First-principles data

r2SCAN run on hexagonal La2Ni7 (P6_3/mmc, hexagonal) finished: D_calc = 8.66 g/cm3, signed distance to the hull of all other phases (positive above) = -1 meV atom⁻¹, cohesive energy = 4.75 eV per atom, total density of states (TDOS) at EF = 0.68 per eV per atom; vs lab value: density = 8.36 g/cm³ (Ce2Ni7 type, X-ray density, X-ray powder diffraction)